| Formula | Space group | System | Method | Result |
|---|---|---|---|---|
| Al1 La2 Pd4 Pt2 | C2/m | under uniaxial strain of +1.2% in the [001] direction | r²SCAN | mean density of states in a window of roughly ±0.2 eV centred on E<sub>F</sub> 0.354 states/eV per atom; energy relative to the unstrained structure 0.861 meV per atom; uniaxial stress σ (positive in tension) 1.229 GPa |
| Sc1 V2 | P6/mmm | (0001) plane strained biaxially by +1% | optPBE-vdW | mean density of states in a window of roughly ±0.2 eV centred on E<sub>F</sub> 1.026 states/eV per atom; mean Fermi velocity ⟨v<sub>F</sub>⟩ 2.707 10⁵ m/s; energy relative to the unstrained structure 2.252 meV per atom; ⟨σ<sub>∥</sub>⟩ (tension positive) 2.328 GPa |